At the r2SCAN+rVV10 level, the reaction N-H* + MoCl5 → N-MoCl4* + HCl at a full inhibitor layer of CF3COOH (bound by CF3COOH + NH2* → C2O2F3* + NH3; 3.4 per nm²), less one molecule per cell, on amorphous Si<sub>3</sub>N<sub>4</sub> surface with 4.3 NH<sub>2</sub> nm⁻² and 4.3 NH nm⁻² (1.16 nm² supercell) (remark: one patch of a glass that a learned potential made; the slab has a lower form) shows a Bader charge of the reacting N atom at the transition state of -1.60 e, a Bader charge of the reacting H atom at the transition state of 0.39 e, a Bader charge of the reacting Mo atom at the transition state of 2.13 e and a Bader charge of the reacting Cl atom at the transition state of -0.37 e.
According to r2SCAN+rVV10, the reaction [C4H4N]* + MoCl5 → Cl* + [C4H4N]MoCl4* at a full inhibitor layer of pyrrole (bound by pyrrole → C4H4N* + ½ H2; 4.6 per nm²) on bare Mo(110) slab (1.54 nm² supercell) (remark: an unconfirmed saddle) has a Bader charge of the reacting N atom at the transition state of -1.17 e and a Bader charge of the reacting Cl atom at the transition state of -0.62 e.